DFT results

formula  symmetry  functional  lowest ω_opt(Γ) (< 0 if imaginary) [cm⁻¹]
Fe2B (iron hemiboride)  C2/m  r²SCAN  199.0